DFT results

ordered InP₀.₂₅As₀.₇₅ (R-3m, No. 166) was studied in EV93, where its density of states within about 0.4 eV of the Fermi level equals 0.465 states/eV per atom.
Within SG4, a C-for-N substitution in Ca₃N (P6₃/mcm, No. 193) (1 of 6 replaced) is found to have a density of states within about 0.4 eV of the Fermi level of 0.579 states/eV per atom.
Within HSE06, a neutral vacant Al site in Pt₂Pd₅Al (Pbam, No. 55) (32-atom supercell) is found to have a density of states within about 0.4 eV of the Fermi level of 0.756 states/eV per atom.
A neutral vacant Sn site in Ba₂Ag₄SnGe₃ (P-4m2, No. 115) (40-atom supercell) was studied in HSE12s, where its density of states within about 0.4 eV of the Fermi level equals 0.458 states/eV per atom.
Within N12, ordered MoAs₀.₅P₀.₅ (P-6m2, No. 187) is found to have a density of states within about 0.4 eV of the Fermi level of 0.468 states/eV per atom.
A Pt-for-Fe substitution (site 2 of 4) in Sc₃Fe₈Ga (R3m, No. 160) (x_Pt = 4.17%) was studied in PBEsol, where its density of states within about 0.4 eV of the Fermi level equals 0.854 states/eV per atom, its spin polarisation near the Fermi level equals -9.65 %, its net spin moment of the cell equals 33.08 μB and its largest spin moment on one atom equals 1.741 μB.
Bi substituting for Sn in AgCu2SnSe4 (I-42m) (1 in 4) was studied in optPBE-vdW, where its density of states within about 0.4 eV of the Fermi level equals 0.516 states/eV per atom.
Within SG4, a Cl-for-N substitution (next to 6 Mo) in TiMoAlN (P-3m1, No. 164) (1 of 8 replaced) is found to have a density of states within about 0.4 eV of the Fermi level of 0.531 states/eV per atom.
Within r2SCAN, Y substituting for Sc (next to 3 Se and 3 Te) in Sc3Te2Se2 (P-1) (1 in 12) is found to have a density of states within about 0.4 eV of the Fermi level of 0.360 states/eV per atom.
Y2Pt9Ag (P4/mmm) was studied in HSE06, where its density of states within about 0.4 eV of the Fermi level equals 0.646 states/eV per atom.
Pt2Se3Te (P2/m) was studied in HSE06, where its density of states within about 0.4 eV of the Fermi level equals 0.191 states/eV per atom.
HfCu8In3 (P3m1) was studied in PBEsol, where its density of states within about 0.4 eV of the Fermi level equals 0.329 states/eV per atom.
A Ge-for-Si substitution in beta-ZrSi (Cmcm, No. 63) (1 of 12 replaced) was studied in HSE06, where its density of states within about 0.4 eV of the Fermi level equals 0.265 states/eV per atom.
Within TM, PdSi (P4/nmm, No. 129) is found to have a density of states within about 0.4 eV of the Fermi level of 0.271 states/eV per atom.
Within r²SCAN+D3(BJ), a Sb-for-Se substitution (site 1 of 2) in VSe₂ (P6₃/mmc, No. 194) (x_Sb = 12.5%) is found to have a density of states within about 0.4 eV of the Fermi level of 0.471 states/eV per atom, a spin polarisation near the Fermi level of 33.72 %, a net spin moment of the cell of 4.385 μB and a largest spin moment on one atom of 1.419 μB.
MgGa₅O₈ (F-43m, No. 216) was studied in r²SCAN+D3(BJ), where its density of states within about 0.4 eV of the Fermi level equals 0.083 states/eV per atom.
ordered Mg₇In₀.₅Ga₀.₅ (P4/mmm, No. 123) was studied in HSE06 (remark: doubtful), where its density of states within about 0.4 eV of the Fermi level equals 0.335 states/eV per atom.
Cl substituting for Se (site 1 of 5) in TaW3Se5Te3 (P3m1) (1 in 15) was studied in rMS-RPBEl, where its density of states within about 0.4 eV of the Fermi level equals 0.351 states/eV per atom.
A neutral vacant vanadium site (8-fold site) in V₅P₃ (P6₃/mcm, No. 193) (32-atom supercell) was studied in r2SCAN, where its density of states within about 0.4 eV of the Fermi level equals 0.858 states/eV per atom.
Within HSE06, neutral N in an interstitial position in Y₃Sc₃IrTe₂ (P31m, No. 157) (27-atom supercell) is found to have a density of states within about 0.4 eV of the Fermi level of 0.553 states/eV per atom.
A neutral vacant Ge site (site 1 of 2) in La₅Ge₂Te (Fmmm, No. 69) (32-atom supercell) was studied in LDA, where its density of states within about 0.4 eV of the Fermi level equals 1.167 states/eV per atom.
Within PBEsol, a Cd-for-Ge substitution in full-Heusler FeCo₂Ge (1 of 8 replaced) is found to have a density of states within about 0.4 eV of the Fermi level of 0.985 states/eV per atom, a spin polarisation near the Fermi level of -60.85 %, a net spin moment of the cell of 43.52 μB and a largest spin moment on one atom of 2.857 μB.
Pt₂Si (P31m, No. 157) was studied in r²SCAN+SOC, where its density of states within about 0.4 eV of the Fermi level equals 0.187 states/eV per atom.
A P-for-As substitution in Ta₄InC₂As (P-6m2, No. 187) (1 of 4 replaced) was studied in r2SCAN, where its density of states within about 0.4 eV of the Fermi level equals 0.358 states/eV per atom.
Within r2SCAN, a Ca-for-La substitution in La₂Ir₄CuP₃ (P-4m2, No. 115) (1 of 6 replaced) is found to have a density of states within about 0.4 eV of the Fermi level of 0.332 states/eV per atom.
A Se-for-N substitution in Hf₅BN₄ (I4/m, No. 87) (1 of 12 replaced) was studied in OFR2, where its density of states within about 0.4 eV of the Fermi level equals 0.267 states/eV per atom.
Within PBEsol, a neutral vacant Ni site (11-fold site) in Sc₂Ni₃Sn₂ (R3m, No. 160) (28-atom supercell) is found to have a density of states within about 0.4 eV of the Fermi level of 0.649 states/eV per atom.
A neutral Sc antisite on the Y site (site 2 of 2) in La₂Y₃ScTe₆ (P-1, No. 2) (36-atom supercell) was studied in HSE12s, where its density of states within about 0.4 eV of the Fermi level equals 0.569 states/eV per atom.
Ca₂Pd₃Si (R-3m, No. 166) was studied in MS1, where its density of states within about 0.4 eV of the Fermi level equals 0.346 states/eV per atom.
Within LDA, a Ta-for-Nb substitution in NbCo₇ (Fm-3m, No. 225) (1 of 4 replaced) is found to have a density of states within about 0.4 eV of the Fermi level of 1.403 states/eV per atom, a spin polarisation near the Fermi level of -30.30 %, a net spin moment of the cell of 31.24 μB and a largest spin moment on one atom of 1.555 μB.
A Zn-for-Mg substitution in Mg₄Rh₇As₆ (Im-3m, No. 229) (1 of 8 replaced) was studied in vdW-DF3-opt2, where its density of states within about 0.4 eV of the Fermi level equals 0.376 states/eV per atom.
A neutral vacant Ge site (site 5 of 5) in ordered Sn₀.₂₅Ge₀.₆₂₅Si₀.₁₂₅ (Pm, No. 6) (32-atom supercell) was studied in HSE06, where its density of states within about 0.4 eV of the Fermi level equals 0.154 states/eV per atom.